DFT results

PdZrSb2 in P4/nmm | PET-OMAD-S (machine-learned potential) (remark: without LO-TO splitting) | top optical phonon: 184 cm-1
orthorhombic Co10Ni3Pt3 in Imm2, orthorhombic | DFT-r2SCAN | mean distance from Ni to its 12 nearest neighbours: 2.535 Å
In2Sb4O8BrCl in I4/mmm | DFT-HSE06 | onset of strong absorption (10 per μm): 3.787 eV | reflectance at 589 nm: 17.42 % | refractive index at 589 nm: 2.433 | extinction coefficient at 589 nm: 0.000 | refractive index at 193 nm: 2.735 | extinction coefficient at 193 nm: 2.009
monoclinic Rb2MgIBr3 in C2/m, monoclinic | DFT-HSE06 | volume: 38.1 Å³/atom
monoclinic Ca2CuF8 in C2/m, monoclinic | GAM (remark: doubtful: it includes the strain energy of another functional's geometry) | energy of formation: -2.54 eV/atom
tetragonal HfIn2 in P4/mmm, tetragonal, Sn_In center, 1 in 16 | rMS-RPBEl | density of states within about 0.4 eV of the Fermi level: 0.667 states/eV per atom
Ir2Pt, (010)-cut slab, about 12 Å thick, with Cu for the outermost Ir | DFT-PBEsol | work function: 5.14 eV
monoclinic La2CoAg(010) surface in P2_1/m, monoclinic, 8.9 Å film | r2SCAN+rVV10 | density of states within about 0.2 eV of the Fermi level: 0.795 states/eV per atom